GaAl2B2Sb5 (R3m) | MGGAC | median photon energy of the optical transitions: 4.433 eV
Cu2HPSe4 (P1) | mBJ | calculated energy band gap: 0.79 eV
zinc telluride (ZnTe) (P6_422) | vdW-DF2 | enthalpy of formation: -0.36 eV/atom; vs lab value: ZnTe (zincblende, F-43m): formation enthalpy -119.2 kJ/mol (298 K)
In2NAs (P3m1) | DFT (PBEsol) | average volume per atom: 21.4 Å3/atom
Nb3CAs (Cmcm) | DFT (PBEsol) (remark: without LO-TO splitting) | ω_max(Γ): 708 cm^-1
Nb2Ru5Al (Pmmm) | PET-OMat-S (machine-learned potential) | lowest zone-center optical phonon frequency (negative if imaginary): 114.2 cm^-1
Ti3SSe5 (Cm) | r2SCAN+D3(BJ) | ρ: 4.924 g cm⁻³ | average nearest-neighbor distance: 2.496 Å | lattice parameter a: 13.45 Å | cell parameter along the b axis: 3.511 Å | c: 8.554 Å | β (conventional cell): 107.7 degrees
Ru3Pt2Ag (Cm) | SevenNet-0 (machine-learned potential) | enthalpy of formation: 0.21 eV/atom
ZrIr2Au (P4/mmm) | vdW-DF-cx | near-Fermi-level density of states (DOS, window half-width ≈ 0.2 eV): 0.754 states/eV per atom | Fermi velocity averaged over the Fermi surface: 3.419 10⁵ m/s | Hill-averaged shear modulus GH: 122.0 GPa | modulus of elasticity (Hill average): 316.2 GPa | C11: 373.8 GPa | C12: 185.3 GPa
CuFeO2 (C2/m) | DFT (PBEsol) | enthalpy of formation: -0.94 eV/atom; vs lab value: CuFeO2 (R-3m): formation enthalpy -127.3 kcal/mol (single crystal, 298 K)
neptunium mononitride (NpN) (P6_3mc) | DFT (r2SCAN) | magnetic moment: 1.99 μB/atom; vs lab value: NpN (NaCl type, Fm-3m): saturation moment per atom 0.7 μB (extrapolated to 0 K)
Cs2ScI5 (P4/mmm), +1.5% uniaxial strain along [001], other dimensions held | DFT (r2SCAN) | E_strain: 0.976 meV atom⁻¹ | longitudinal stress in uniaxial tension (+) or compression (−): 0.443 GPa
AuIn2SnBi (P3m1) | DFT-LDA | near-Fermi-level density of states (DOS, window half-width ≈ 0.2 eV): 0.480 states/eV per atom
Zn2AlNO2 (Cmc2_1) | SevenNet-0+D3(BJ) (machine-learned potential) | lowest zone-center optical phonon frequency (negative if imaginary): 110.2 cm^-1
C26H26S2 (P-1), at 3 GPa | HSE06+D3(BJ) (remark: doubtful: the cell isn't fully relaxed) | calculated energy band gap: 2.90 eV
InSiTe3 (P-31m) | SevenNet-l3i5+D3(BJ) (machine-learned potential) | enthalpy of formation: -0.20 eV/atom
Hf2Co3Ni4 (C2/m), -1.6% biaxial strain in the (010) plane | SevenNet-l3i5 (machine-learned potential) | average volume per atom: 12.6 Å3/atom
Ru4Si3Ge (R3) | TASK (remark: doubtful: the gap is so narrow that the bands may be inverted) | directionally averaged hole effective mass (harmonic mean): 1.122 mₑ
Ni3Au2Zn3 (P-4m2), +1.5% uniaxial strain along [001], other dimensions held | LDA+SOC | near-Fermi-level density of states (DOS, window half-width ≈ 0.2 eV): 0.442 states/eV per atom
ordered Zn0.25Hg0.75S (P-43m) | vdW-DF3-opt1 | average volume per atom: 24.0 Å3/atom
Hf3B2 (P4/mbm) | DFT (r2SCAN) | enthalpy of formation: -0.48 eV/atom
Hg6S2SeTe3 (C2/m) | TM (remark: doubtful: it includes the strain energy of another functional's geometry) | enthalpy of formation: -0.03 eV/atom
InAl3N3Sb (Cm) | MS-PBEl | enthalpy of formation: -0.56 eV/atom
Cr6PdGa (Pm-3) | AM05 (remark: doubtful: it includes the strain energy of another functional's geometry) | enthalpy of formation: 0.05 eV/atom